Calculated properties

- HfTiMo2N2 (Pm), Hf_Ti^0, 24-atom supercell: DFT (PBEsol) DOS near EF (about ±0.4 eV) 0.441 states/eV per atom
- V5Pd(1 1 0) (C2/m), thickness t = 11.4 Å: r2SCAN meta-GGA average nearest-neighbor distance 2.454 Å, distance between the top and bottom atomic planes of the slab 10.14 Å, minimum interatomic distance 2.282 Å
- LiP(0 1 0) (P2_1/c), thickness t = 7.4 Å: DFT (PBEsol) surface energy 0.80 J m-2
- Ag2SnTiS4(0 1 0) (Pmn2_1), thickness t = 13.1 Å: r2SCAN meta-GGA ionization potential (IP) 5.74 eV
- Sr2Ca2Mg(1 1 0) (I4/mmm), thickness t = 14.7 Å: HSE06 hybrid DFT DOS near EF (about ±0.2 eV) 0.824 states/eV per atom
- Ti5FeN6 (C2/m), neutral Fe-on-Ti antisite (site 3 of 3), 36-atom cell, from the pure elements: HSE06 hybrid DFT (remark: not the ground state; doubtful: it includes the strain energy of another functional's geometry) E_form 3.35 eV
- NbFeRh6 (P4/mmm), neutral Fe-on-Nb antisite, 32-atom cell, from the pure elements: MACE-MPA-0 (machine-learned potential) E_form 2.00 eV
- Zr3SiO8 (I-42m), neutral Zr vacancy (8-fold site), 24-atom cell: LAK calculated largest Eg near the Fermi energy 3.856 eV, calculated electronic gap between occupied and empty levels 0.000 eV
- SrNi2Si (Pmmn), (100) surface, 4.0 Å film: r2SCAN meta-GGA E_vac − EF 3.31 eV
- CoPS(1 0 0) (P2_1/c), thickness t = 10.7 Å: vdW-DF3-opt1 ionization potential (IP) 5.35 eV
- Ti5Ru4Ga(1 1 0) (P4/mmm), thickness t = 6.5 Å: HSE06 hybrid DFT DOS near EF (about ±0.2 eV) 0.614 states/eV per atom
- TiMnSb (Pnma), (100) surface, 13.4 Å film: BEEF-vdW (remark: doubtful) E_vac − EF 3.83 eV